First-principles data

BeSnAs$_{2}$ (beryllium tin arsenide) (space group R3m), (11$\bar{2}$0) face, thickness t = 8.0 Å by BLYP+D3(BJ) -> E$_{vac}$ − E$_{CBM}$ 4.29 eV
(110)-oriented chalcopyrite magnesium silicon nitride surface (space group I$\bar{4}$2d), thickness t = 4.9 Å by PBE -> E$_{vac}$ − E$_{CBM}$ 2.99 eV
SnPtS$_{2}$Se$_{2}$ (space group Pm), two-dimensional (2D) nanosheet, 3L by rev-vdW-DF2 (remark: doubtful) -> E$_{vac}$ − E$_{CBM}$ 5.64 eV
argutite (germanium oxide), (100) face, thickness t = 11.1 Å by PBE -> E$_{vac}$ − E$_{CBM}$ 6.58 eV
MgSiO$_{3}$ (magnesium metasilicate) (space group C2/m), (100) face, thickness t = 12.6 Å by PBE+D3(BJ) -> E$_{vac}$ − E$_{CBM}$ 3.25 eV
LiCuHf$_{2}$Se$_{5}$ (lithium copper hafnium selenide) (space group Cmcm), two-dimensional (2D) nanosheet, 2L by LDA -> E$_{vac}$ − E$_{CBM}$ 4.56 eV
SnGeSe$_{2}$ (space group Pmc2$_{1}$), two-dimensional (2D) nanosheet, 3L by rev-vdW-DF2 (remark: doubtful) -> E$_{vac}$ − E$_{CBM}$ 3.50 eV
(001)-oriented orthorhombic tritantalum pentanitride surface, thickness t = 5.1 Å by PBEsol -> E$_{vac}$ − E$_{CBM}$ 4.45 eV
GaAl2Sb3 (space group P3m1), (11-20) surface, 4.4 Å film by PBE+D3 -> E$_{vac}$ − E$_{CBM}$ 3.72 eV
PbZnO$_{2}$ (lead zinc oxide) (space group P2$_{1}$/m), (010) face, thickness t = 16.5 Å by SCAN (remark: doubtful: the cells may differ in a second way, such as a distortion that only some of them made, so their differences needn't come from the stated change) -> E$_{vac}$ − E$_{CBM}$ 3.08 eV
rutile HfO2 (space group P42/mnm), (001) surface, 9.6 Å film by PBE -> E$_{vac}$ − E$_{CBM}$ 2.08 eV; vs measured: HfO2 (phase not stated): electron affinity = 2.7 eV
InAlGaAs3 (space group C2221), (110) surface, 16.5 Å film by PBEsol -> E$_{vac}$ − E$_{CBM}$ 4.36 eV
(10$\bar{1}$0)-oriented wurtzite aluminium nitride surface (space group P6$_{3}$mc), thickness t = 5.4 Å by PBE+D3(BJ) -> E$_{vac}$ − E$_{CBM}$ 3.12 eV; vs measured: AlN (wurtzite, P63mc): electron affinity = 1.9 eV (298 K)
(100)-oriented rutile-type zirconium oxide surface (space group P4$_{2}$/mnm), thickness t = 7.4 Å by HSE06@PBE -> E$_{vac}$ − E$_{CBM}$ 3.21 eV; vs measured: ZrO2 (phase not stated): electron affinity = 2.4 eV
(110)-oriented Li$_{3}$Cl$_{2}$I surface (space group I4/mmm), thickness t = 8.2 Å by PBE0@PBE -> E$_{vac}$ − E$_{CBM}$ 1.01 eV
(0001)-oriented trigonal tellurium surface (space group P3$_{1}$21), thickness t = 17.9 Å by HSE03 -> E$_{vac}$ − E$_{CBM}$ 5.02 eV; vs measured: Te (hexagonal, P3121): electron affinity = 4.44 eV